Calculated properties

BaV2O6 (C2/m); DFT (PBEsol); ⟨d_NN⟩ (Ba site, 6-fold coordination) 2.607 Å